Computed values

1. CrTaNb4N6 [P3m1], with the lattice vectors of TiTaNb4N6: PBE avg. NN distance r_NN 2.212 angstrom, mean bond length between the Cr site and its 6 nearest neighbours 2.143 angstrom
2. HfNbC2 [P-6m2]: WC density of states within about 0.2 eV of the Fermi energy 0.708 states/eV per atom, average v_F 2.973 10⁵ m/s
3. CdSn3O4 [P4mm]: PBE0@PBE theoretical E_g (direct) 2.423 eV
4. InGa2As3 [Imm2], (010) biaxial strain, ε = +1%: PBE E_strain 1.730 meV atom⁻¹, half-trace of the in-plane stress tensor (compression negative) 1.142 GPa
5. Pb2LaNbO6 [Pmm2]: LDA ρ 7.492 g/cm^3, avg. NN distance r_NN 2.068 angstrom, a 3.932 angstrom, unit-cell edge length b 7.875 angstrom, c 5.312 angstrom, mean bond length between the La site and its 5 nearest neighbours 2.292 angstrom
6. TaNbC [P3m1], (0001) biaxial strain, ε = -0.75%: PBEsol (0001) out-of-plane strain 0.436 %
7. TaIrO4 [P2_1/c]: PBEsol mean atomic volume 10.2 A^3/atom
8. AlBCTe [P3m1]: rVV10 ρ 4.654 g/cm^3, avg. NN distance r_NN 2.198 angstrom, a 2.898 angstrom, c 8.700 angstrom, mean bond length between the Te site and its 3 nearest neighbours 2.898 angstrom
9. YScAl4N6 [Cm], with the lattice vectors of YScGa4N6: PBEsol orientationally averaged effective hole mass (harmonic average) 1.498 m_e
10. Mg6ZnO7 [R-3m]: PBE electron effective mass 0.42 m_e
11. CdZnSeTe [R3m]: MACE-MPA-0 (machine-learned potential) lowest optical phonon frequency at Γ (imaginary shown as negative) 35.28 1/cm
12. B1 HfN: revTPSS density of states within about 0.2 eV of the Fermi energy 0.304 states/eV per atom, average v_F 10.87 10⁵ m/s
13. ordered Ta0.5Nb0.5C [P-6m2]: PBE E_form -0.59 eV/atom
14. SbAlO3 [P4mm], at 1 GPa: rev-vdW-DF2 theoretical E_gap 1.11 eV
15. WTi3S3Se5 [Pm]: PBE+D3(BJ) density of states within about 0.4 eV of the Fermi energy 0.517 states/eV per atom
16. Mo2Fe2NiSi4 [P3m1]: PBEsol E_form -0.16 eV/atom